First-principles data

Compound	System	Functional	Remark	log10 of net reaction events per site per second at 150 °C, disregarding competing reactions	log10 of net reaction events per site per second at 250 °C, disregarding competing reactions	log10 of net reaction events per site per second at 350 °C, disregarding competing reactions	log10 of net reaction events per site per second at 450 °C, disregarding competing reactions
methylated amorphous SiO2 (a model of SiOCH), with 2.8 Si-CH3 and 1.4 OH per nm²	reaction O-H* + Ru(cymene)(chd) → O-Ru(cymene)(chd·H)* (Ru(cymene)(chd) = (1,3-cyclohexadiene)(p-cymene)ruthenium), 1.45 nm² cell, gas at 10 Pa	transition-state theory on ωB97M-V//r2SCAN+rVV10	r2SCAN+rVV10 missed its lab check on sticking probabilities; a lower path may exist; one patch of a glass that a learned potential made; the product can fall back, so it assumes a further step that takes 1 s; the slab may have a lower form	-8.4	-9.9	-10.9	-11.7